| Crystal | Case | Functional | Remark | Result |
|---|---|---|---|---|
| OZn | complex of O-site N and an O vacancy defect (N<sub>O</sub>–Vac<sub>O</sub>), lowest-energy configuration for each charge state | DFT-r2SCAN | not checked against measurements | relaxation volume (charge +1, Fermi level at the valence band top) 12.1 Å³; relaxation volume (charge +1, Fermi level at the conduction band bottom) 13.8 Å³; slope of the formation energy with tensile biaxial strain in the (001) plane (charge +1, Fermi level at the valence band top) -143 meV/%; slope of the formation energy with tensile strain under uniaxial stress along [100] (charge +1, Fermi level at the valence band top, minimum over orientations) -41 meV/%; slope of the formation energy with tensile strain under uniaxial stress along [100] (charge +1, Fermi level at the valence band top, maximum over orientations) -31 meV/% |
| oxygen vacancy complexed with nitrogen in the vicinity of the interface of amorphous Al<sub>2</sub>O<sub>3</sub> with bixbyite-type In<sub>2</sub>O<sub>3</sub>(001) | z = 0.1 Å into amorphous Al<sub>2</sub>O<sub>3</sub>, with z = 0 at interface 1 | HISS | one site in one model; includes a wider rearrangement of the stack; not checked against measurements | binding energy (positive if bound) relative to a free N atom (charge +1 before and after) 3.39 eV; binding energy (positive if bound) relative to a free N atom (charge 0 before and after) 3.59 eV; binding energy (positive if bound) relative to a free N atom (Fermi level at the CBM of bixbyite In2O3) 4.79 eV |